{"compound": "La3CSb", "space_group": "P63/mmc", "system": "(10-10) surface, 6.0 Å film", "method": "HISS", "vacuum work function [eV]": 2.9}
{"compound": "AlB2", "space_group": "P6/mmm", "method": "HSE", "electronic DOS in a window of about ±0.4 eV centered on the Fermi energy [states/eV per atom]": 0.108}
{"compound": "barium chromate", "space_group": "I4_1/amd", "system": "(110) surface plane, 5.6 Å thin film", "method": "r²SCAN", "electron affinity (EA) [eV]": 4.1}
{"compound": "Li18Th9As16Se2", "space_group": "C2/m", "system": "pair in the middle configuration", "method": "HSE", "calculated largest energy gap near the Fermi level [eV]": 1.383, "calculated energy separation between the highest filled and lowest empty states [eV]": 0.000}
{"compound": "MgAg2GeS4", "space_group": "I-4", "system": "(100) surface plane, 14.1 Å thin film", "method": "vdW-DF3-opt2", "calculated energy band gap [eV]": 1.1}
{"compound": "HfZrMoIr", "space_group": "F-43m", "system": "(110) surface plane, 4.6 Å thin film", "method": "LDA", "vacuum work function [eV]": 4.0}
{"compound": "RhNbO4", "space_group": "P2/c", "method": "HISS", "calculated energy band gap [eV]": 2.9}
{"compound": "Mg2Hf2Pt3", "space_group": "R3m", "system": "neutral Pt vacancy (site 1 of 3), 28-atom cell", "method": "HSE", "calculated energy separation between the highest filled and lowest empty states [eV]": 0.000}
{"compound": "WSSe", "space_group": "Pm", "system": "2D sheet, 2-layer", "method": "HSE06+D3(BJ)", "average electron effective mass [m0]": 0.37}
{"compound": "BaIn4Ga3", "space_group": "P4/mmm", "system": "Rb-for-Ba substitution, 1-in-4 replacement", "method": "HSE", "electronic DOS in a window of about ±0.4 eV centered on the Fermi energy [states/eV per atom]": 0.273}
{"compound": "Sr2Bi2O4BrCl", "space_group": "Pm", "method": "HSE06+BSE", "binding energy of the lowest zero-momentum exciton [eV]": 0.912, "first bright exciton energy EX [eV]": 4.127, "refractive index at 589 nm including excitonic effects": 2.172}
{"compound": "CrB-type SrGe", "space_group": "Cmcm", "system": "(001) surface, 14.5 Å film", "method": "LDA", "remark": "doubtful", "vacuum work function [eV]": 3.1}
{"compound": "BaB2HfO6", "space_group": "R-3", "system": "Bi-for-Hf substitution, 1-in-4 replacement", "method": "GGA-PBEsol", "total spin moment per cell [Bohr magnetons]": 0.999, "largest local spin magnetic moment μ_spin [Bohr magnetons]": 0.184}
{"compound": "Hf2Ni3Cu4", "space_group": "C2/m", "system": "(001) surface plane, 12.0 Å thin film", "method": "r²SCAN", "surface energy σ [J m⁻²]": 1.8}
{"compound": "LiNbO3-type zinc metagermanate", "space_group": "R3c", "system": "In-for-Zn substitution, 1-in-8 replacement", "method": "HSE", "remark": "doubtful", "substitution energy E_sub [eV]": 2.0}
{"compound": "MnCo3Al4", "space_group": "P4/mmm", "system": "neutral Al vacancy defect (14-fold site), periodic cell with 32 atoms", "method": "GGA-PBEsol", "electronic DOS in a window of about ±0.4 eV centered on the Fermi energy [states/eV per atom]": 0.519, "spin polarisation near the Fermi level [%]": -17.37, "total spin moment per cell [Bohr magnetons]": 8.811, "largest local spin magnetic moment μ_spin [Bohr magnetons]": 2.288}
{"compound": "Cd2SnS2Se", "space_group": "P3m1", "system": "(11-20) surface plane, 9.9 Å thin film", "method": "r²SCAN", "surface energy σ [J m⁻²]": 0.5}
{"compound": "La2Pd6Zn", "space_group": "P-3m1", "system": "(10-10) surface plane, 9.9 Å thin film", "method": "r²SCAN+SOC", "electronic DOS in a window of about ±0.2 eV centered on the Fermi energy [states/eV per atom]": 0.342}
{"compound": "CuGeSiP3", "space_group": "Cm", "system": "(010) surface plane, 3.7 Å thin film", "method": "LDA", "electron affinity (EA) [eV]": 4.6}
{"compound": "Ru4CoAl5", "space_group": "P4/mmm", "system": "(110) surface plane, 6.3 Å thin film", "method": "r²SCAN", "electronic DOS in a window of about ±0.2 eV centered on the Fermi energy [states/eV per atom]": 0.723, "spin polarisation near the Fermi level [%]": -21.12, "largest local spin magnetic moment μ_spin [Bohr magnetons]": 1.394}
{"compound": "Cu5Al", "space_group": "P-62m", "system": "(10-10) surface plane, 3.8 Å thin film", "method": "EAM (force field)", "surface energy σ [J m⁻²]": 1.5}
{"compound": "YNi4Sb2", "space_group": "P4_2/mnm", "system": "(100) surface plane, 7.4 Å thin film", "method": "HISS+SOC", "remark": "doubtful: it includes the strain energy of another functional's geometry", "surface energy σ [J m⁻²]": 1.4}
{"compound": "YAgZrS4", "space_group": "Imma", "system": "Br-for-S substitution (next to 1 Ag, 2 Y and 1 Zr), 1-in-16 replacement", "method": "GGA-PBEsol", "substitution energy E_sub [eV]": -0.1}
{"compound": "FeCo8Ni", "space_group": "Pm", "system": "Al substituting for Fe, 1 in 4", "method": "GAM", "electronic DOS in a window of about ±0.4 eV centered on the Fermi energy [states/eV per atom]": 0.973, "spin polarisation near the Fermi level [%]": -72.37, "total spin moment per cell [Bohr magnetons]": 64.95, "largest local spin magnetic moment μ_spin [Bohr magnetons]": 2.659}
{"compound": "Fr2Na3Br5", "space_group": "C2/m", "system": "(010) surface, 4.7 Å film", "method": "rMS-RPBEl", "E_vac − E_VBM [eV]": 5.5}
{"compound": "LaZrCu", "space_group": "Cmcm", "system": "(001) surface plane, 9.9 Å thin film", "method": "SOGGA", "vacuum work function [eV]": 3.3}
{"compound": "TiRh4Al3", "space_group": "P4/mmm", "system": "neutral Rh vacancy defect, 32-atom host supercell, chemical potentials taken from the elemental phases", "method": "LDA", "remark": "doubtful: it includes the strain energy of another functional's geometry", "defect formation energy [eV]": 1.9}
{"compound": "MgLa2CoC", "space_group": "P4/mmm", "method": "HISS", "electronic DOS in a window of about ±0.4 eV centered on the Fermi energy [states/eV per atom]": 0.501}
{"compound": "Mg6STe3Se2", "space_group": "C2/m", "method": "N12", "G_Hill [GPa]": 37.87, "Young's modulus E in the Hill approximation [GPa]": 92.21, "highest zone-center phonon frequency of the computed cell [cm^-1]": 312.2, "Mg6SSe5–Mg6STe5 mixing energy (C2/m endmembers as reference) [meV/atom]": 19.10, "Hill-averaged Poisson ratio": 0.218, "polycrystalline longitudinal elastic wave velocity vl [km/s]": 4.837}
{"compound": "Ir3Si", "space_group": "I4/mcm", "system": "(101) surface, 4.4 Å film", "method": "r²SCAN", "electronic DOS in a window of about ±0.2 eV centered on the Fermi energy [states/eV per atom]": 1.023}
{"compound": "HfTe2Cl2", "space_group": "C2/m", "method": "LDA", "remark": "doubtful: it includes the strain energy of another functional's geometry", "formation energy [eV/atom]": -1.2}
{"compound": "Ti2Sn", "space_group": "Cmcm", "system": "Ga substituting for Sn, 1 in 12", "method": "GGA-PBEsol", "electronic DOS in a window of about ±0.4 eV centered on the Fermi energy [states/eV per atom]": 1.084}